interstitial O near the SiO2/Si(110) interface, interface 1, 0.3 Å deep in Si, 3 bonded Si neighbours when charged +2, 2 when charged 0 by TASK (remark: one site in one model; one charge is only metastable; its depth differs with its charge; the same calculation in HSE06 missed its lab check) -> transition level above valence band of Si (+2/+1) -0.30 eV, transition level above valence band of Si (+2/0) -1.18 eV, transition level above valence band of Si (+1/0) -2.06 eV